Calculated properties

Ni5SnP (space group #123)
functional: LDA (VWN)
density of states within about 0.2 eV of the Fermi energy: 0.594 states/eV per atom

Pd2Co8Ni (space group C2/m)
functional: PET-OMat-S (machine-learned potential)
remark: without LO-TO splitting
highest optical phonon frequency at Γ: 249 1/cm

TiMoCr2N4 (space group #25), at 4.5 GPa
functional: PBEsol+DMFT
largest long-lived d-shell local moment in the paramagnetic state: 2.690 Bohr magnetons
largest instantaneous d-shell magnetic moment: 2.950 Bohr magnetons

CaLa2RhO6 (space group R-3), -0.75% biaxial strain in the (0001) plane
functional: DFT (PBEsol)
calculated energy gap: 0.00 eV

Li2AgAsSeS3 (space group #8)
functional: HSE12
calculated energy gap: 2.80 eV

Sc4TiCd5 (space group #123)
functional: MACE-MPA-0 (machine-learned potential)
lowest Γ-point phonon frequency excluding acoustic modes (imaginary reported as negative): 53.93 1/cm

Sr2NiSeO6 (space group #87)
functional: SevenNet-0+D3(BJ) (machine-learned potential)
remark: not the ground state; without LO-TO splitting
highest optical phonon frequency at Γ: 726 1/cm

rock-salt scandium mononitride, +1.5% biaxial strain in the (110) plane, other dimensions held
functional: hybrid DFT (HSE06)
average distance from each atom to its closest neighbor: 2.261 Å
shortest bond length from N to its first coordination sphere: 2.261 Å
d_max from N to its first coordination shell: 2.278 Å

K3In2Br5 (space group #139), -2.4% biaxial strain in the (100) plane
functional: PET-OMat-S (machine-learned potential)
cell volume per atom: 36.6 Å3/atom

Cs2SnF2Br4 (space group #12)
functional: DFT (r2SCAN)
cell volume per atom: 33.7 Å3/atom

BaRhSeO6 (space group P312)
functional: PBEsol+DMFT
largest long-lived d-shell local moment in the paramagnetic state: 0.776 Bohr magnetons
largest instantaneous d-shell magnetic moment: 1.412 Bohr magnetons

KPtO6I (space group P312)
functional: DFT (PBEsol)
Hill shear modulus: 27.19 GPa
polycrystalline Young's modulus (Hill): 70.47 GPa
stiffness matrix element C11: 172.4 GPa
stiffness matrix element C12: 88.21 GPa
stiffness matrix element C13: 21.45 GPa
stiffness matrix element C33: 47.39 GPa

La8In6AlTl (space group #42)
functional: TM
remark: doubtful: it includes the strain energy of another functional's geometry
formation energy from the elements: -0.46 eV atom⁻¹

AuCd5Ga4 (space group #166)
functional: SG4
remark: doubtful: it includes the strain energy of another functional's geometry
formation energy from the elements: 0.01 eV atom⁻¹

BaWSe3 (space group #221)
functional: PET-OMat-S (machine-learned potential)
remark: without LO-TO splitting
highest optical phonon frequency at Γ: 199 1/cm

LaCuV2O7Cl (space group #123), on the lattice of LaCuTa2O7Cl
functional: DFT (PBEsol)
density of states within about 0.4 eV of the Fermi energy: 0.386 states/eV per atom
spin polarization P close to the Fermi level: -22.86 %
highest spin magnetic moment among all atomic sites: 0.477 Bohr magnetons